amorphous InGaZnO4, O atom (neighbours Ga at 1.82 Å (which has 4 O), Zn at 1.95 Å (4 O), Zn at 1.98 Å (4 O), In at 2.48 Å (5 O)), quenched sample no. 4, free of defects, convolved with a 1 eV broadening function, energies calibrated on the observed peak of ZnO by r²SCAN with half a core hole (remark: such values missed their lab check; a learned potential made the glass) → O K-edge onset energy (σ = 0.25 Mb) 532.17 eV, spectral centroid Ec of the oxygen K-edge absorption in the range 528 to 548 eV 538.95 eV, E_peak (O K-edge XAS, peak 1 of 4) 536.0 eV, O K-edge absorption peak energy (2nd of 4 peaks) 538.2 eV, E_peak (O K-edge absorption, peak 3 of 4) 540.2 eV, oxygen K-edge absorption peak energy (4th of 4 peaks) 542.3 eV